Calculated properties

RPBE on rescaled r2SCAN geometries run on copper (Cu) in Fm-3m, (111) cleavage with Mg replacing Cu atoms at the fracture plane, 4.52 Mg per nm² or 1 per 4 primitive cells of the plane, neutral cell, cut between atomic planes 2.06 Å apart (remark: the same calculation in r2SCAN missed its lab check) finished: change in the relaxed work of separation per Mg atom (its segregation energy from the crystal to the new surface, negative if it embrittles) = -0.39 eV, relative change in the relaxed work of separation (from the pure crystal's) = -11.9 %